In5P2As3(100) slab (C2, no. 5), 9.5 Å thick film
functional: HSE06
electron affinity: 3.45 eV

Ca2SnTe3(11-20) slab (P-3m1, no. 164), 11.1 Å thick film
functional: r2SCAN
electron affinity: 3.17 eV